Calculated properties

the reaction NH2* → NH* + H* on Ir(100) by r2SCAN+rVV10//rev-vdW-DF2 (remark: the same calculation in rev-vdW-DF2 missed its lab check) → forward barrier Ea,fwd, referenced to the adsorbed reactant 1.32 eV
the reaction CH3OH* → CH3* + OH* on Ru(0001) precovered with 3.1 Me-amd per nm², 1.59 nm² cell, Me-amd: N,N'-dimethylacetamidinate by rev-vdW-DF2 (remark: this method missed its lab check on clean surfaces' barriers; the barrier may be too low, as DFT didn't follow the whole path) → forward barrier Ea,fwd, referenced to the adsorbed reactant 1.55 eV, activation barrier for the back reaction starting from separately adsorbed products 2.33 eV, ETS relative to the gas-phase reactant 1.26 eV
elementary step SiCl2N(C(CH3)(NCH3))(CH3)* → SiClN(C(CH3)(NCH3))(CH3)* + Cl* on CoSi2(110) with mixed Co/Si termination by r2SCAN+rVV10//rev-vdW-DF2 (remark: the same calculation in rev-vdW-DF2 missed its lab check) → forward barrier Ea,fwd, referenced to the adsorbed reactant 0.47 eV
dissociation of MoO2(acac)2* into MoO(acac)2* and O* on Mo(321) predosed with 5.4 Si per nm², 1.67 nm² cell, acac: acetylacetonate by rev-vdW-DF2 (remark: this method missed its lab check on clean surfaces' barriers) → forward barrier Ea,fwd, referenced to the adsorbed reactant 0.16 eV, ETS relative to the gas-phase reactant -3.85 eV